Computed values

ferroelectric LiNbO3 (space group R3c), -3% uniaxial strain along [1-100], other dimensions held
functional: AM05
theoretical smallest valence-to-conduction band gap at the same k-point: 3.487 eV
experimental value: unstrained LiNbO3 (R3c): smallest direct gap 3.9 eV (single crystal, 298 K, direct transition)